DFT results

Task: estimate the PBE+U result for VBi2CrO6 [C2/c].
Answer: lattice constant a 9.667 angstrom, unit-cell parameter b 5.609 angstrom, c lattice constant 9.875 angstrom and angle between the a and c axes of the conventional cell 109.0 deg